At the r²SCAN+rVV10 level, an unsupported (111) nanosheet of 5 cation layers taken from the cubic P4̄3m polymorph of ZrO₂ (at +3% biaxial strain, bare, held to its symmetry) (remark: the same calculation in HSE06 missed its lab check; keeps its phase only while its symmetry is held; the k-mesh can miss a band edge) shows an IP (bulk VBM, P⁺ surface) of 7.38 eV and an IE from the bulk valence band edge (P⁻ face) of 7.29 eV.
At the one-shot HSE06 on r²SCAN+rVV10 orbitals and geometries level, a free-standing (110) slab of polar orthorhombic (Pca21) HfO₂ with 5 cation layers (bare slab, polar direction along c) (remark: not checked against measurements; the k-mesh can miss a band edge) shows an IP (surface with the higher vacuum level) of 6.23 eV, a surface ionization potential on the side where the vacuum level lies lower of 6.14 eV, a χ (face with higher E_vac) of 1.57 eV, a lower-vacuum-level-side electron affinity of 1.48 eV and a calculated E_gap (counting any surface states) of 4.66 eV.
At the HSE06 on r²SCAN+rVV10 geometries level, a slab model of the monoclinic Hf₀.₅Zr₀.₅O₂ (001) surface (P21/c, free-standing, 6 cation layers) (3 H₂O adsorbed on each side of the slab per 27 Å² cell, alternating Hf and Zr cation planes) (remark: this method missed its lab check; some molecules are loosely bound and turn easily; sensitive to the arrangement of H; the k-mesh can miss a band edge) shows an ionization energy (IE) from the bulk VBM to the higher of the two faces' vacuum levels of 6.66 eV and an ionisation potential from the bulk valence band maximum at the lower-vacuum-level face of 6.42 eV.